r2SCAN on r2SCAN+rVV10 geometries gives a surface O atom (bonded to H and Ga, and to Hf of the adsorbate; 0.3 Å below the adsorbate-free surface's top heavy atom) beside the adsorbed product of the step O-H* + Hf(NMe2)4 → O-Hf(NMe2)3* + HNMe2 on β-phase Ga2O3 (010) facet with a hydroxyl layer of 5.8 terminally bound and 5.8 bridge-bonded OH per nm² (adsorbate coverage of 0.73 per nm²) (remark: the product may have lower forms) a ground-state q_Bader(O) of -1.29 e and a final-state Bader charge of O, including the core-hole charge of -0.82 e.

r2SCAN gives the nitrogen-nitrogen pair (N(i)–N(i)) in monoclinic HfO2 (q = +2, 3-fold coordinated O site, host O–Hf bond lengths 2.04–2.14 Å) a net Bader charge of one oxygen atom located 4.0 Å from the centre of the defect of -1.32 e, a net Bader charge of one oxygen atom located 4.3 Å from the centre of the defect of -1.32 e and a net Bader charge of one oxygen atom located 4.6 Å from the centre of the defect of -1.32 e.

r2SCAN on r2SCAN+rVV10 geometries gives a surface O atom (bonded to H and Si, and to Al of the adsorbate; donating an H bond to O; 1.5 Å below the adsorbate-free surface's top heavy atom) beside the adsorbed product of the step O-H* + O-AlMe(OiPr)* → (O)2Al(OiPr)* + CH4 (earlier: AlMe2(OiPr) monomer binds at O-H and loses Me as CH4) on SiO2 (amorphous, 4.1 surface OH per nm²) (adsorbate coverage of 0.69 per nm²) (remark: one small patch, and a learned potential made the glass; the surface is metastable, as it has a lower form; the product may have lower forms) a ground-state q_Bader(O) of -1.54 e and a final-state Bader charge of O, including the core-hole charge of -1.09 e.

r2SCAN on r2SCAN+rVV10 geometries predicts that a surface O atom (bonded to 3 Zr, and to Si of the adsorbate; 0.7 Å below the adsorbate-free surface's top heavy atom) beside reacted SiH2Cl2 (split into SiH2 (on O) and 2 × Cl (on Zr)) on hydroxylated monoclinic ZrO2(-111), with 4.5 bridging OH per nm² (coverage 0.75 per nm²) (remark: other products may be lower) has a ground-state q_Bader(O) of -1.52 e and a final-state Bader charge of O, including the core-hole charge of -0.91 e.

r2SCAN on r2SCAN+rVV10 geometries gives an O atom (bonded to O and Al of the surface) of reacted atomic O (turned into HO2 (with OH from the slab, on Al)) on amorphous Al2O3 with 7.2 OH per nm² (coverage 0.90 per nm²) (remark: one small patch, and a learned potential made the glass; the surface is metastable, as it has a lower form; other products may be lower) a ground-state q_Bader(O) of -0.77 e.

r2SCAN predicts that F on O's site next to a vacancy of Ge in rutile GeO2 (P42/mnm) (charge -3) has a net Bader charge of one oxygen atom located 2.0 Å from the centre of the defect of -1.25 e, a net Bader charge of one germanium atom located 2.2 Å from the centre of the defect of 2.60 e, a mean Bader charge on 2 O atoms at 2.2 Å from the defect centre of -1.20 e, a net Bader charge of one oxygen atom located 2.4 Å from the centre of the defect of -1.27 e, a net Bader charge of one germanium atom located 2.6 Å from the centre of the defect of 2.60 e and a mean Bader charge on 4 O atoms at 2.9 Å from the defect centre of -1.29 e.

r2SCAN gives an O atom (bonded to 1 Al at 1.84 Å and 2 Hf at 2.01 to 2.15 Å; bonded to the added Al; 4.4 Å into the amorphous HfO2 from the electrode's outer plane) at Al on N's site (2.6 Å into the amorphous HfO2 from the electrode's outer plane) in a stack of metal-insulator-metal stack (amorphous HfO2, TiN(001) electrodes) (remark: one small model of the interface; the stack has a lower, rebuilt form; includes a wider rearrangement of the stack; atoms move off their sites) a q_Bader(O) in the ground state of -1.46 e and a number of screening electrons drawn onto the core-hole atom in states within roughly 1 eV of the Fermi energy of 0.00.

r2SCAN predicts that the vacancy-hydrogen pair (V(O)–H(i)) in ordered Hf0.5Zr0.5O2 (Pc) (polar orthorhombic phase, Hf and Zr in alternate (001) planes, charge -1, on the O site with 2 Hf at 2.13 to 2.25 Å and 2 Zr at 2.13 to 2.26 Å, atom: O with 1 Hf at 2.10 Å and 2 Zr at 2.14 to 2.15 Å, 4.2 Å from the defect) has an O Bader charge q (ground state) of -1.33 e and a change in O Bader charge relative to the perfect crystal of -0.01 e.

r2SCAN on r2SCAN+rVV10 geometries gives an O atom (in CH3O; bonded to C, and to Ga of the surface; accepting an H bond from O) of reacted MeOH (split into CH3O (on Ga) and H (on O)) on InGaZnO4 (amorphous, 6.9 surface OH per nm²) (adsorbate coverage of 0.86 per nm²) (remark: one small patch, and a learned potential made the glass; the surface is metastable, as it has a lower form; other products may be lower) a ground-state q_Bader(O) of -1.22 e, a final-state Bader charge of O, including the core-hole charge of -0.70 e and an extra electrons in the adsorbate's Bader volumes with the core hole relative to the ground state (overestimate of charge transfer) of 0.25.

r2SCAN predicts that Ga on In's site next to interstitial O in bixbyite In2O3 (Ia-3) (charge +2, on the In site with 6 O at 2.13 to 2.23 Å, atom: O with 2 O at 1.45 to 1.46 Å and 1 Ga at 1.94 Å, part of the defect) has an O Bader charge q (ground state) of -0.21 e and a change in O Bader charge relative to the perfect crystal of 1.08 e.

r2SCAN on r2SCAN+rVV10 geometries gives an O atom (bonded to C and As; one of 3 alike) of gaseous triethoxyarsine (As(OEt)3) (gas phase, single molecule) a ground-state q_Bader(O) of -1.14 e, a final-state Bader charge of O, including the core-hole charge of -0.67 e and a CLS_max − CLS_min for O 1s over like atoms (initial state) of 0.06 eV.

r2SCAN predicts that B on Si's site next to P on Si's site in Si2N2O (Cmc21) (charge 0, atom: O with 1 P at 1.48 Å, 1.5 Å from the defect) has an O Bader charge q (ground state) of -1.48 e and a change in O Bader charge relative to the perfect crystal of 0.16 e.

r2SCAN gives an O atom (bonded to 2 Al at 1.79 to 1.93 Å and 2 W at 2.25 to 2.27 Å; 1.9 Å into the amorphous Al2O3 from the electrode's outer plane) in a stack of W(110)–amorphous Al2O3–W(110) junction with O added at an areal density of 6.2 nm⁻² (remark: one small model of the interface; the stack has a lower, rebuilt form) a q_Bader(O) in the ground state of -1.55 e and a number of screening electrons drawn onto the core-hole atom in states within roughly 1 eV of the Fermi energy of -0.01.

r2SCAN gives an O atom (bonded to 2 Al at 1.80 to 1.82 Å and 1 Ti at 1.91 Å; 2.5 Å from the defect's centre; 1.8 Å into the amorphous Al2O3 from the electrode's outer plane) at an O vacancy (1.9 Å into the amorphous Al2O3 from the electrode's outer plane) in a stack of amorphous Al2O3 between TiN(001) electrodes with 5.2 more O per nm² (remark: one small model of the interface; the stack has a lower, rebuilt form) a q_Bader(O) in the ground state of -1.55 e and a number of screening electrons drawn onto the core-hole atom in states within roughly 1 eV of the Fermi energy of 0.00.

r2SCAN on r2SCAN+rVV10 geometries gives a surface O atom (bonded to 3 La, and to Mo of the adsorbate; 0.1 Å below the adsorbate-free surface's top heavy atom) beside the adsorbed product of the step MoO2Cl2 → MoO2Cl* + Cl* on bare (0001)-oriented slab of hexagonal La2O3 (adsorbate coverage of 0.83 per nm²) (remark: the product may have lower forms; a little less sure, as it converged slowly) a final-state Bader charge of O, including the core-hole charge of -0.84 e.

r2SCAN on r2SCAN+rVV10 geometries gives an O atom (bonded to C; one of 2 alike) of intact adsorbed Cr(CO)6 on bare, unpassivated (110) RuAl (adsorbate coverage of 1.00 per nm²) (remark: at best metastable, as a reacted form is lower; a charge-transfer final state, so the main line may lie higher) a final-state Bader charge of O, including the core-hole charge of -0.71 e and an extra electrons in the adsorbate's Bader volumes with the core hole relative to the ground state (overestimate of charge transfer) of 0.88.